Relaxed structures from a DFT study of interstitial H at the threading screw (c-type) dislocation in AlN (P63mc)

They can include metastable forms and reference structures, such as a clean host or a free molecule. Learned potentials proposed many of the starting structures, and made any amorphous part.

The defect in the dipole's cell (Al336HN336, charge +1), relaxed in r2SCAN:
673
Lattice="17.0646 -18.8737 2.4891 20.2065 18.8737 -2.4891 0 0 9.9566" pbc="T T T"
N 26.643 11.676 -1.426
N 17.375 11.678 -1.33
N 15.837 14.337 -1.322
N 20.458 11.692 -1.209
N 23.554 11.684 -1.24
N 18.906 14.409 -1.112
N 22.005 14.4 -1.061
Al 14.231 9.89 -1.013
Al 26.673 9.877 -0.881
Al 15.802 7.224 -0.814
Al 17.353 9.886 -0.761
Al 15.797 12.544 -0.823
N 20.447 17.111 -0.819
Al 25.138 7.168 -0.741
Al 20.457 9.887 -0.652
Al 23.569 9.878 -0.691
Al 25.119 12.575 -0.683
Al 18.902 7.193 -0.636
Al 22.016 7.188 -0.61
Al 18.9 12.586 -0.629
Al 22.01 12.58 -0.581
Al 17.344 4.508 -0.541
Al 23.583 4.496 -0.487
Al 17.337 15.28 -0.533
Al 20.452 4.503 -0.442
Al 20.453 15.278 -0.406
Al 18.882 1.814 -0.205
Al 21.969 1.812 -0.18
N 31.242 1.956 -0.215
N 4.919 4.506 -0.118
H 27.25 1.319 -0.026
Al 20.406 -0.884 0.117
Al 1.805 0.885 0.067
Al 4.9 0.882 0.076
Al 35.962 0.886 0.103
N 7.984 4.615 0.093
Al 14.111 -0.919 0.206
Al 23.491 -0.897 0.179
Al 7.941 0.926 0.243
Al 32.758 0.938 0.175
N 9.334 2.076 0.17
N 32.858 4.54 0.161
N 27.95 -2.07 0.299
Al 26.519 -0.974 0.395
N 9.601 7.206 0.408
Al 15.763 -3.576 0.501
Al 6.458 3.594 0.473
N 11.064 -4.499 0.594
Al 25.053 -3.625 0.577
N 11.161 4.506 0.591
N 29.766 4.534 0.634
N 11.157 9.89 0.558
N 29.778 -4.488 0.697
Al 11.062 1.498 0.673
Al 12.662 -3.526 0.823
Al 29.674 -1.512 0.792
Al 7.981 6.347 0.809
N 12.712 7.206 0.768
Al 26.594 -6.356 0.922
Al 31.36 3.58 0.863
Al 9.45 3.772 0.881
N 28.198 7.186 0.865
N 14.26 9.902 0.889
N 7.974 -4.488 1.046
Al 28.06 -3.777 1.003
N 28.587 1.73 1.031
N 12.87 1.964 1.042
N 26.636 9.87 1.018
N 31.491 -1.94 1.11
N 26.668 4.433 1.123
N 14.281 4.556 1.106
N 15.819 7.213 1.086
N 17.363 9.904 1.139
N 15.804 12.608 1.073
Al 11.13 -6.281 1.17
N 9.558 -1.738 1.213
Al 11.12 6.304 1.173
N 25.104 7.161 1.156
N 20.456 9.892 1.249
N 23.551 9.883 1.209
N 25.091 12.591 1.219
Al 9.575 -8.984 1.304
Al 29.738 -6.298 1.289
N 4.899 -4.48 1.336
Al 29.8 6.3 1.257
N 18.905 7.184 1.264
N 22.006 7.175 1.293
Al 12.674 8.997 1.329
N 18.905 12.61 1.271
N 22 12.597 1.319
N 17.345 4.477 1.359
N 23.562 4.461 1.417
N 17.346 15.32 1.36
Al 8.014 -6.301 1.541
Al 9.561 -3.618 1.502
N 6.427 -1.777 1.517
Al 28.28 3.55 1.5
N 20.445 4.475 1.459
Al 28.226 8.979 1.453
Al 14.223 11.688 1.484
N 20.449 15.304 1.492
Al 31.329 -3.67 1.642
N 34.397 -1.733 1.601
N 15.76 1.751 1.594
Al 12.702 3.682 1.564
Al 14.237 6.345 1.584
Al 26.688 6.263 1.627
Al 15.789 9.008 1.629
N 3.348 -1.771 1.653
N 18.863 1.773 1.695
N 21.949 1.777 1.722
N 25.021 1.761 1.659
Al 25.115 8.967 1.715
Al 26.652 11.647 1.656
Al 17.34 11.693 1.748
Al 15.765 14.393 1.736
Al 17.335 6.3 1.825
Al 18.895 8.991 1.805
Al 22.006 8.985 1.838
Al 23.558 11.676 1.836
Al 6.466 -3.611 1.905
Al 15.769 3.609 1.928
Al 20.447 6.296 1.928
Al 23.565 6.288 1.877
Al 20.448 11.686 1.867
N 17.294 -0.927 2.009
N 20.413 -0.921 2.018
N 1.795 0.926 1.966
N 4.901 0.929 1.981
N 35.937 0.938 1.994
Al 25.132 3.608 2.012
Al 18.884 14.386 1.963
Al 22.001 14.376 2.015
Al 3.357 -3.602 2.062
N 14.088 -0.974 2.126
N 23.517 -0.928 2.091
N 7.946 0.939 2.107
N 32.692 1.002 2.098
Al 18.878 3.606 2.097
Al 21.992 3.609 2.124
Al 7.883 -0.889 2.213
Al 32.776 -0.921 2.206
Al 10.671 -0.723 2.195
Al 14.125 0.949 2.198
N 18.876 -14.374 2.311
N 18.866 -3.609 2.279
N 21.978 -3.615 2.316
N 26.55 -1.003 2.267
Al 4.893 -0.912 2.322
Al 35.956 -0.902 2.345
Al 29.171 0.641 2.33
Al 20.442 17.07 2.252
N 15.76 -14.364 2.387
N 15.749 -3.615 2.397
Al 1.8 -0.908 2.355
Al 17.299 0.913 2.356
Al 20.396 0.912 2.407
Al 23.441 0.911 2.436
N 10.972 0.993 2.43
N 6.476 3.62 2.379
N 17.324 -11.682 2.497
N 20.431 -11.68 2.478
N 18.877 -8.987 2.518
N 17.319 -6.295 2.496
N 20.427 -6.296 2.455
N 25.079 -3.651 2.485
Al 26.231 0.729 2.516
N 23.526 -11.649 2.606
N 15.773 -8.993 2.622
N 21.981 -8.983 2.561
N 23.537 -6.315 2.564
N 29.594 -1.058 2.586
N 14.216 -11.66 2.667
N 25.099 -9.002 2.75
N 14.209 -6.334 2.687
N 12.634 -3.68 2.728
Al 15.732 -1.766 2.739
Al 18.853 -1.782 2.69
Al 21.95 -1.791 2.732
Al 3.355 1.782 2.656
Al 34.379 1.784 2.721
N 9.555 3.696 2.74
N 8.027 6.326 2.709
Al 17.328 -15.29 2.847
Al 20.427 -15.296 2.839
N 26.64 -6.337 2.821
Al 6.436 1.784 2.765
N 31.284 3.672 2.77
N 12.648 -8.982 2.87
Al 20.415 -4.483 2.939
N 28.162 -3.717 2.867
Al 25.011 -1.849 2.904
Al 14.23 -15.278 2.994
Al 18.882 -12.596 3.019
N 11.09 -11.66 2.964
Al 17.32 -4.477 2.978
Al 23.506 -4.509 3.045
Al 9.494 1.849 3.04
Al 4.911 4.484 2.958
Al 15.785 -12.586 3.11
Al 21.974 -12.59 3.075
Al 17.337 -9.894 3.136
Al 20.426 -9.891 3.109
Al 18.877 -7.185 3.078
Al 21.966 -7.188 3.117
N 11.082 -6.301 3.071
N 11.162 6.28 3.074
Al 23.512 -9.877 3.232
N 9.534 -8.988 3.203
Al 15.79 -7.198 3.191
N 29.777 -6.28 3.19
Al 14.238 -4.534 3.177
Al 28.107 -1.898 3.219
Al 7.979 4.521 3.225
Al 32.9 4.543 3.206
N 29.736 6.295 3.158
N 12.711 8.977 3.229
Al 12.688 -12.558 3.345
Al 14.238 -9.876 3.309
Al 25.062 -7.212 3.305
Al 26.585 -4.548 3.345
Al 12.722 -1.957 3.318
Al 31.322 1.943 3.337
N 7.954 -6.332 3.442
N 9.419 -3.726 3.372
N 28.061 3.653 3.404
N 28.193 8.984 3.353
N 14.262 11.684 3.382
Al 26.634 -9.881 3.487
Al 12.68 -7.194 3.468
N 31.292 -3.521 3.54
N 12.672 3.524 3.462
N 14.252 6.276 3.479
N 26.62 6.299 3.535
Al 9.567 7.192 3.479
N 15.81 8.983 3.527
Al 11.129 -9.882 3.604
Al 28.184 -7.194 3.607
N 25.087 8.978 3.617
Al 11.124 9.887 3.639
N 17.363 11.689 3.645
N 26.634 11.664 3.557
N 15.823 14.401 3.62
Al 11.098 -4.511 3.659
Al 11.075 4.498 3.689
Al 29.724 4.502 3.7
N 17.351 6.273 3.724
N 18.907 8.979 3.705
N 22 8.979 3.74
N 23.55 11.69 3.738
Al 9.566 -7.206 3.825
Al 29.701 -4.504 3.795
N 6.425 -3.579 3.815
N 10.96 -1.376 3.795
N 15.788 3.566 3.818
N 20.449 6.274 3.828
N 23.542 6.269 3.78
N 20.455 11.691 3.769
N 29.566 1.354 3.88
N 25.081 3.563 3.924
Al 12.664 7.192 3.858
Al 28.218 7.201 3.934
N 18.907 14.401 3.866
N 22.008 14.4 3.917
N 3.337 -3.574 3.962
N 18.887 3.576 3.995
N 21.986 3.573 4.024
Al 14.227 9.888 3.967
N 7.902 -0.87 4.061
N 32.769 -0.837 4.123
N 14.121 0.867 4.112
Al 26.664 9.873 4.101
Al 15.787 12.582 4.134
Al 7.964 -4.596 4.162
Al 9.284 -2.058 4.197
N 4.879 -0.878 4.221
N 35.948 -0.87 4.239
N 17.303 0.879 4.248
Al 14.197 4.49 4.159
Al 26.632 4.57 4.249
Al 15.777 7.195 4.163
Al 25.104 7.204 4.238
Al 17.34 9.887 4.213
N 20.471 17.104 4.154
Al 31.106 -1.747 4.287
N 1.791 -0.878 4.254
N 26.492 0.84 4.275
N 20.415 0.882 4.304
N 23.499 0.88 4.332
Al 12.453 1.767 4.271
Al 27.893 2.032 4.317
Al 18.887 7.191 4.34
Al 20.449 9.887 4.326
Al 23.558 9.889 4.287
Al 18.897 12.582 4.349
Al 25.117 12.578 4.295
Al 4.899 -4.506 4.414
Al 17.312 4.498 4.435
Al 21.999 7.192 4.37
Al 22.008 12.582 4.397
Al 17.347 15.269 4.446
Al 20.431 4.502 4.536
Al 23.543 4.502 4.492
N 15.801 -1.822 4.634
N 18.887 -1.809 4.589
N 21.997 -1.812 4.63
Al 34.355 -1.795 4.626
N 3.386 1.809 4.556
Al 15.7 1.806 4.613
N 34.46 1.839 4.613
Al 20.459 15.274 4.569
N 17.315 -15.257 4.745
N 20.429 -15.262 4.739
Al 3.346 -1.809 4.736
Al 6.431 -1.81 4.653
N 6.523 1.808 4.666
N 20.437 -4.499 4.839
N 25.122 -1.822 4.797
Al 18.848 1.812 4.767
Al 21.95 1.816 4.815
Al 25.022 1.827 4.822
N 14.195 -15.243 4.886
N 18.881 -12.577 4.918
N 17.329 -4.504 4.877
N 23.555 -4.509 4.946
N 9.71 1.854 4.898
N 4.946 4.498 4.86
N 15.766 -12.569 5.009
N 21.989 -12.572 4.976
N 17.331 -9.893 5.035
N 20.436 -9.884 5.009
N 18.883 -7.193 4.978
N 21.991 -7.191 5.017
Al 1.828 0.885 5.042
Al 17.312 -17.086 5.147
N 23.543 -9.877 5.131
N 15.788 -7.222 5.089
N 14.264 -4.611 5.073
N 28.272 -1.858 5.068
Al 17.339 -0.88 5.082
Al 20.43 -0.884 5.097
Al 4.941 0.879 5.065
Al 36.007 0.893 5.056
N 8.063 4.513 5.115
N 32.933 4.632 5.093
N 12.654 -12.531 5.234
N 14.214 -9.87 5.207
N 25.105 -7.207 5.202
N 26.67 -4.527 5.233
N 12.908 -2.072 5.152
Al 14.299 -0.923 5.232
Al 23.535 -0.888 5.174
Al 8.135 0.921 5.171
Al 32.978 0.925 5.204
N 31.555 2.071 5.188
Al 18.88 -14.394 5.389
N 26.67 -9.887 5.386
N 12.649 -7.202 5.37
Al 18.882 -3.578 5.359
Al 21.982 -3.586 5.395
Al 26.714 -0.93 5.358
N 9.614 7.195 5.377
Al 15.779 -14.389 5.468
N 11.092 -9.886 5.505
N 28.234 -7.199 5.505
Al 20.431 -6.28 5.535
Al 15.787 -3.593 5.463
Al 6.484 3.578 5.468
N 11.158 9.885 5.538
Al 17.339 -11.693 5.575
Al 20.43 -11.689 5.556
Al 18.885 -8.986 5.596
Al 21.976 -8.981 5.643
Al 17.339 -6.284 5.571
Al 23.531 -6.29 5.647
N 11.085 -4.502 5.559
Al 25.085 -3.599 5.581
Al 11.177 -1.498 5.648
N 11.183 4.502 5.582
N 29.722 4.507 5.596
Al 14.242 -11.667 5.738
Al 23.516 -11.674 5.694
Al 15.8 -8.997 5.702
N 9.536 -7.201 5.726
N 29.797 -4.495 5.688
Al 29.834 1.509 5.716
Al 25.08 -8.994 5.829
Al 14.267 -6.344 5.78
Al 9.585 3.526 5.803
Al 31.453 3.814 5.838
Al 8.023 6.291 5.78
N 12.708 7.193 5.754
N 28.187 7.204 5.834
Al 12.681 -8.99 5.948
Al 26.634 -6.306 5.897
Al 12.794 -3.769 5.858
Al 28.19 -3.546 5.926
N 14.262 9.887 5.866
N 9.37 -1.962 6.01
N 14.27 4.488 6.042
N 26.644 9.895 6.001
N 15.838 12.558 6.035
Al 11.129 -11.677 6.053
Al 11.127 -6.3 6.135
N 7.963 -4.554 6.066
N 28.039 1.932 6.133
N 15.813 7.191 6.059
N 25.093 7.193 6.141
N 17.369 9.881 6.112
N 12.684 1.738 6.209
N 26.635 4.525 6.165
Al 11.117 6.283 6.163
Al 29.787 6.315 6.208
N 18.907 7.179 6.241
N 20.458 9.891 6.228
N 23.551 9.895 6.189
N 25.103 12.603 6.195
Al 9.574 -8.991 6.28
Al 29.736 -6.284 6.28
N 4.899 -4.474 6.314
N 31.314 -1.703 6.252
N 17.346 4.479 6.337
N 22.004 7.178 6.271
Al 12.676 8.987 6.307
N 18.914 12.601 6.252
N 22.008 12.601 6.298
N 20.45 4.472 6.438
N 23.553 4.463 6.394
Al 28.231 8.995 6.432
N 17.37 15.313 6.357
Al 8.009 -6.342 6.544
Al 9.54 -3.681 6.53
N 34.454 -1.772 6.53
N 6.477 -1.749 6.549
N 15.813 1.779 6.516
Al 12.682 3.619 6.496
Al 14.232 6.301 6.538
Al 14.236 11.673 6.451
N 20.466 15.305 6.47
Al 31.301 -3.602 6.562
N 3.368 -1.769 6.637
Al 28.227 3.671 6.619
Al 26.674 6.326 6.642
Al 15.789 8.991 6.601
Al 26.676 11.683 6.635
N 25.12 1.745 6.707
N 18.889 1.774 6.667
N 21.993 1.77 6.711
Al 25.116 8.993 6.699
Al 17.358 11.662 6.725
Al 15.832 14.3 6.728
Al 17.337 6.298 6.803
Al 18.901 8.983 6.783
Al 22.009 8.988 6.817
Al 20.458 11.683 6.847
Al 23.568 11.686 6.815
Al 6.473 -3.606 6.884
N 1.836 0.924 6.943
Al 15.776 3.613 6.905
Al 20.45 6.293 6.906
Al 23.564 6.293 6.856
Al 18.908 14.379 6.944
N 17.341 -17.056 7.044
Al 3.363 -3.6 7.044
N 17.34 -0.926 6.987
N 20.443 -0.922 6.997
N 4.951 0.93 6.96
N 36.026 0.935 6.961
Al 25.121 3.612 6.997
Al 22.017 14.379 6.994
N 14.294 -0.938 7.097
N 23.559 -0.93 7.066
N 33.048 0.939 7.063
N 8.157 0.977 7.091
Al 18.886 3.606 7.072
Al 21.999 3.604 7.109
Al 8.11 -0.946 7.159
Al 33 -0.885 7.218
Al 11.574 0.714 7.184
Al 14.358 0.889 7.208
Al 20.473 17.071 7.236
N 18.892 -14.373 7.289
N 18.883 -3.609 7.259
N 21.994 -3.613 7.294
Al 1.823 -0.909 7.333
Al 4.933 -0.91 7.305
N 26.758 -0.928 7.274
Al 36.002 -0.905 7.314
Al 30.192 -0.713 7.252
Al 17.343 0.914 7.33
N 15.783 -14.357 7.367
N 20.437 -6.297 7.434
N 15.772 -3.617 7.369
N 11.263 -1.002 7.414
Al 20.43 0.911 7.383
Al 23.54 0.906 7.408
Al 26.774 0.989 7.366
N 6.499 3.617 7.363
N 17.336 -11.678 7.475
N 20.444 -11.683 7.457
N 18.885 -8.988 7.496
N 21.993 -8.988 7.541
N 17.329 -6.297 7.472
N 23.55 -6.303 7.545
N 25.112 -3.615 7.472
N 30.054 1.044 7.489
N 23.552 -11.679 7.59
N 14.237 -11.632 7.637
N 15.782 -8.983 7.601
Al 3.389 1.782 7.632
N 25.106 -9.004 7.726
N 14.225 -6.321 7.68
N 12.691 -3.695 7.718
Al 18.883 -1.781 7.672
Al 21.984 -1.787 7.707
Al 6.511 1.767 7.7
N 9.614 3.681 7.708
N 31.4 3.761 7.687
N 8.041 6.336 7.671
Al 17.345 -15.289 7.824
Al 20.445 -15.296 7.816
N 12.651 -8.976 7.848
N 26.658 -6.337 7.787
N 28.221 -3.667 7.83
Al 15.804 -1.782 7.76
Al 25.107 -1.773 7.827
Al 34.534 1.8 7.751
Al 20.429 -4.483 7.917
Al 31.628 1.919 7.858
Al 4.926 4.477 7.94
Al 14.252 -15.266 7.955
Al 18.892 -12.595 7.997
N 11.097 -11.659 7.954
N 11.086 -6.277 8.036
Al 17.335 -4.482 7.953
Al 23.529 -4.488 8.022
Al 12.749 -1.85 8.025
Al 15.796 -12.577 8.082
Al 21.987 -12.598 8.057
Al 17.344 -9.89 8.115
Al 20.434 -9.892 8.087
Al 18.885 -7.186 8.056
Al 21.978 -7.187 8.094
N 11.166 6.302 8.064
N 29.764 6.323 8.105
Al 23.527 -9.893 8.208
N 9.538 -8.971 8.181
Al 15.802 -7.193 8.178
N 29.779 -6.294 8.181
Al 14.268 -4.518 8.204
Al 8.008 4.535 8.154
Al 32.963 4.563 8.221
N 12.714 8.988 8.206
Al 12.727 -12.508 8.33
Al 14.248 -9.859 8.288
Al 25.073 -7.21 8.275
Al 26.619 -4.54 8.269
Al 9.523 1.958 8.295
N 28.198 8.977 8.332
Al 12.683 -7.183 8.441
N 7.994 -6.274 8.438
N 31.426 -3.69 8.438
N 9.572 -3.525 8.427
Al 28.126 -1.943 8.418
N 12.825 3.726 8.365
N 14.293 6.331 8.439
N 14.266 11.68 8.352
Al 26.636 -9.893 8.463
N 28.363 3.488 8.492
N 26.675 6.236 8.537
Al 9.569 7.195 8.462
N 15.822 8.999 8.503
Al 11.131 -9.869 8.583
Al 28.186 -7.199 8.589
Al 11.148 4.513 8.649
N 25.104 8.961 8.598
Al 11.123 9.882 8.616
Al 11.169 -4.495 8.658
Al 29.762 -4.506 8.749
Al 29.885 4.572 8.69
N 17.366 6.282 8.705
N 18.916 8.978 8.685
N 22.008 8.976 8.718
Al 9.583 -7.187 8.816
N 6.456 -3.563 8.775
N 11.284 1.371 8.78
N 15.82 3.58 8.815
N 20.462 6.274 8.806
N 23.56 6.261 8.754
Al 12.682 7.207 8.824
N 3.357 -3.572 8.943
N 29.878 -1.304 8.877
N 25.124 3.547 8.887
Al 28.244 7.192 8.925
N 18.91 3.577 8.972
N 22.011 3.575 9.008
Al 8.045 -4.487 9.12
N 8.118 -0.865 9.073
N 32.949 -0.839 9.074
N 14.341 0.869 9.055
Al 9.784 -1.764 9.229
N 1.818 -0.878 9.232
N 4.935 -0.877 9.198
N 35.994 -0.867 9.215
N 17.358 0.88 9.228
Al 29.387 1.852 9.227
Al 12.957 2.057 9.187
Al 26.762 4.432 9.2
Al 14.279 4.597 9.159
Al 31.565 -2.021 9.252
N 26.598 0.788 9.329
N 20.432 0.879 9.28
N 23.512 0.864 9.301
Al 4.93 -4.493 9.389
N 3.354 1.811 9.531
Al 6.537 -1.803 9.569
N 18.857 -1.808 9.572
N 21.962 -1.818 9.607
N 6.442 1.824 9.595
N 17.34 -15.256 9.725
N 20.447 -15.262 9.716
N 25.034 -1.852 9.723
Al 3.383 -1.806 9.708
N 15.723 -1.806 9.661
Al 34.443 -1.792 9.661
Al 15.806 1.812 9.655
Al 25.052 1.805 9.709
N 34.373 1.821 9.653
N 20.42 -4.501 9.817
N 14.242 -15.241 9.862
N 18.886 -12.573 9.896
N 17.303 -4.495 9.855
N 23.525 -4.522 9.921
N 12.542 -1.854 9.882
N 15.778 -12.558 9.983
N 21.994 -12.578 9.956
N 17.327 -9.88 10.014
N 20.433 -9.885 9.987
N 18.872 -7.189 9.957
N 21.979 -7.196 9.993
Al 17.362 -17.086 10.13
N 23.537 -9.885 10.105
N 15.766 -7.189 10.074
N 14.186 -4.51 10.094
Al 17.3 -0.877 10.07
N 12.69 -12.514 10.228
N 14.217 -9.855 10.186
N 25.082 -7.234 10.174
N 26.597 -4.617 10.166
N 12.637 -7.185 10.338
Al 18.865 -3.578 10.336
Al 15.808 -14.374 10.442
Al 18.896 -14.39 10.368
N 26.667 -9.888 10.364
Al 21.963 -3.59 10.371
Al 20.435 -11.69 10.534
N 11.099 -9.866 10.478
N 28.221 -7.203 10.492
Al 20.422 -6.281 10.512
Al 17.345 -11.683 10.553
Al 18.883 -8.982 10.575
Al 21.973 -8.985 10.618
Al 17.328 -6.274 10.554
Al 23.517 -6.302 10.619
Al 23.521 -11.678 10.664
Al 14.264 -11.648 10.727
Al 15.795 -8.974 10.682
N 9.539 -7.191 10.713
Al 25.069 -9.009 10.806
Al 14.228 -6.287 10.752
Al 12.685 -8.97 10.926
Al 11.15 -11.651 11.022
N 17.305 -17.06 12.031
